Calculated properties

r2SCAN with spin–orbit coupling gives CuFrO (Cmcm) a VB spin splitting of 0.00 meV, a linear spin-splitting coefficient for holes of 0.00 eV Å, a SOC-induced conduction-band spin splitting of 0.00 meV and a conduction band spin splitting parameter αc of 0.00 eV Å. r2SCAN with spin–orbit coupling gives AlPNCl5 (P-1) a VB spin splitting of 0.00 meV, a linear spin-splitting coefficient for holes of 0.00 eV Å, a SOC-induced conduction-band spin splitting of 0.00 meV and a conduction band spin splitting parameter αc of 0.00 eV Å. r2SCAN with spin–orbit coupling predicts that PaLiCSe (R-3m) has a VB spin splitting of 0.00 meV, a linear spin-splitting coefficient for holes of 0.00 eV Å, a SOC-induced conduction-band spin splitting of 0.00 meV and a conduction band spin splitting parameter αc of 0.00 eV Å. r2SCAN with spin–orbit coupling predicts that AgLi2I3 (Cc) has a VB spin splitting of 0.00 meV, a linear spin-splitting coefficient for holes of 0.06 eV Å and a SOC-induced conduction-band spin splitting of 0.00 meV. r2SCAN with spin–orbit coupling predicts that Li2Sr2AlP3O12 (P2_1/c) has a VB spin splitting of 0.00 meV, a linear spin-splitting coefficient for holes of 0.00 eV Å, a SOC-induced conduction-band spin splitting of 0.00 meV and a conduction band spin splitting parameter αc of 0.00 eV Å. r2SCAN with spin–orbit coupling predicts that MgRbAsS3 (P2_1/m) has a VB spin splitting of 0.00 meV, a linear spin-splitting coefficient for holes of 0.00 eV Å, a SOC-induced conduction-band spin splitting of 0.00 meV and a conduction band spin splitting parameter αc of 0.00 eV Å. r2SCAN with spin–orbit coupling predicts that BeNa4P2 (R-3m) has a VB spin splitting of 0.00 meV, a linear spin-splitting coefficient for holes of 0.00 eV Å, a SOC-induced conduction-band spin splitting of 0.00 meV and a conduction band spin splitting parameter αc of 0.00 eV Å. r2SCAN with spin–orbit coupling gives C13H8BrNOS (P2_1) a VB spin splitting of 0.00 meV and a SOC-induced conduction-band spin splitting of 0.00 meV.